r²SCAN run on OsAl (Pm-3m), P trapped at a vacancy of Al, P next to 8 Os and 6 Al finished: minimum P-Os distance = 2.50 Å, minimum P-Al distance = 3.08 Å, off-center displacement of P from the vacancy at the nearest ideal Al site = 0.00 Å